DFT results

r²SCAN predicts that filled skutterudite NdFe4P12 has a mass density of 5.20 g/cc, an energy relative to competing phases of 15 meV atom⁻¹ and a DOS(EF) of 0.37 per eV per atom. r²SCAN gives Eu1 Li5 S4 (R-3m) a mass density of 2.81 g/cc, an energy relative to competing phases of 78 meV atom⁻¹, a cohesion energy of 3.76 eV/atom and a DOS(EF) of 0.18 per eV per atom. r²SCAN predicts that Ga1 Ir2 Lu1 (Cmcm) has a mass density of 15.35 g/cc, a cohesion energy of 6.04 eV/atom and a DOS(EF) of 0.49 per eV per atom. r2SCAN+U gives F14 Mn4 Ni3 (C2/m) a mass density of 4.37 g/cc.